Formula; System; Functional; Remark; Isotropic part of the ¹³⁹La hyperfine tensor [MHz]; Anisotropic ¹³⁹La hyperfine coupling constant b (A∥ = a + 2b) [MHz]
A-lanthanum sesquioxide; aluminum dopant on a lanthanum site, charge -1, spin 1/2, about Cs symmetry, nucleus: La with 7 O at 2.34 to 2.77 Å, 4.09 Å from the atom with the most spin, mean of 2 alike; r²SCAN on HSE06 geometries; "hardly checked against measurements for such a metal; the cell is far too small for this state; the orbital term is left out, and may be large; the isotropic part lacks core polarization"; 12.5; -0.26